Calculated properties

- surface reaction RuF₂_ads → RuF_ads + F_ads on single-crystal Ru(0001): harmonic transition-state theory on r2SCAN+rVV10//rev-vdW-DF2 (remark: the same calculation in rev-vdW-DF2 missed its lab check on barriers) base-10 logarithm of the forward reaction rate constant in s⁻¹ at 200 °C 11.1, base-10 logarithm of the forward reaction rate constant in s⁻¹ at 300 °C 11.5, base-10 logarithm of the forward reaction rate constant in s⁻¹ at 400 °C 11.7, 300 °C reverse rate constant per site at unit coverages, log10(k/s⁻¹) 7.6
- the gas-phase dissociation GaH2(OEt) → GaH(OEt) + H: r2SCAN-D4//ωB97X-D3(BJ) (remark: not checked against measurements) bond dissociation energy D_0 3.24 eV
- silylated SiO₂ (α-cristobalite, (101) face) with 2.4 –OSi(CH₃)₃ and 2.4 residual OH per nm², C atom (in C2H4O2; bonded to 2 O and C, and to C of the surface) of reacted acetic acid (turned into C3H7O2 (with CH3 from the slab, on Si)), adsorbed at a surface density of 0.61 × 10¹⁴ per cm²: HSE06 ΔSCF on r2SCAN+rVV10 geometries (remark: not checked against measurements; one of several forms of this termination; other products may be lower) C 1s core-level shift with respect to C bound to 2 O and another C in gaseous AcOH -2.31 eV
- amorphous HfO₂ film surface with an areal OH density of 6.7/nm², reaction O-[C3H9Si]* + Hf(NMe2)4 → O-Hf(NMe2)3* + [C3H9Si]NMe2 (Hf(NMe2)4 = tetrakis(dimethylamido)hafnium) at a full inhibitor layer of (diethylamino)trimethylsilane (bound by SiMe3(NEt2) + H* → SiC3H9* + C4H11N; 2.5 per nm²), 1.19 nm² periodic slab model: ωB97M-V//r2SCAN+rVV10 (remark: not checked against measurements; an unconfirmed saddle; one patch of a glass that a learned potential made; other bonds change too) ETS relative to the separated reactants 0.65 eV, activation barrier from the adsorbed state 1.66 eV